crystal; space group; system; functional; remark; result
MoPt; Pmma; (110) surface, 7.0 Å film; rMS-RPBEl; -; DOS near EF (about ±0.2 eV) 1.032 states/eV per atom
trigonal Ni₂AgCuIn₂; P3m1; (112̄0) slab, thickness t = 6.5 Å; TM; -; DOS near EF (about ±0.2 eV) 0.610 states/eV per atom
GdCuGe; P63/mmc; (11-20) surface, 8.4 Å film; HSE06; -; "DOS near EF (about ±0.2 eV) 0.184 states/eV per atom; spin polarisation in the vicinity of the Fermi level 39.48 %; maximum site-projected spin moment 7.114 μ_B"
tetragonal Pd₂AuIn₂; P4/mbm; (1 0 0) slab, thickness t = 11.1 Å; WC; -; DOS near EF (about ±0.2 eV) 0.363 states/eV per atom
TaPtSe2Te2; Pm; sheet, 1 layer; r2SCAN+D3(BJ); doubtful: the average over energy may be far from the value at the Fermi level itself, and can even change the other way; DOS near EF (about ±0.2 eV) 0.559 states/eV per atom
cubic CmPd₃; Pm3̄m; (1 1 1) slab, thickness t = 9.4 Å; r2SCAN; not the ground state; "DOS near EF (about ±0.2 eV) 0.324 states/eV per atom; spin polarisation in the vicinity of the Fermi level 22.27 %; maximum site-projected spin moment 6.588 μ_B"
Sc6GeSe2S3; C2/m; (010) surface, 16.8 Å film; PBEsol; -; DOS near EF (about ±0.2 eV) 0.499 states/eV per atom
monoclinic Mg₃ZnIn; C2/m; (1 1 0) slab, thickness t = 8.1 Å; SCAN+rVV10; doubtful; DOS near EF (about ±0.2 eV) 0.323 states/eV per atom